crystal & space group & method & result \\
\hline
TlIn$_2$GaCl$_6$ (thallium indium gallium chloride) & R3, no. 146 & r2SCAN+rVV10 shifted to the HSE06 gap & long-wavelength refractive index 2.04; ε$_{inf}$ 4.16; n(589 nm) 2.15; Δn (long-wavelength limit) 0.038; Δn(589 nm) 0.040; Abbe value 11 \\
Bi$_2$RuO$_6$ (bismuth ruthenium oxide) & C2/m, no. 12 & r2SCAN shifted to the HSE06 gap & long-wavelength refractive index 3.23; ε$_{inf}$ 10.5; Δn (long-wavelength limit) 0.910; Δn(589 nm) 0.433; photon energy hν at the 1 per micron onset of direct absorption 1.43 eV; calculated excess of the optical onset over the energy gap 0.06 eV \\
BeP$_2$ (beryllium phosphide) & P4$_1$2$_1$2, no. 92 & r2SCAN shifted to the HSE06 gap & long-wavelength refractive index 2.86; ε$_{inf}$ 8.20; n(589 nm) 3.09; Δn (long-wavelength limit) 0.061; Δn(589 nm) 0.081; photon energy hν at the 1 per micron onset of direct absorption 2.67 eV \\
MgPtF$_6$ (magnesium platinum fluoride) & R$\bar{3}$, no. 148 & r2SCAN shifted to the HSE06 gap & long-wavelength refractive index 1.63; ε$_{inf}$ 2.65; n(589 nm) 1.65; Δn (long-wavelength limit) 0.012; Δn(589 nm) 0.014; Abbe value 44 \\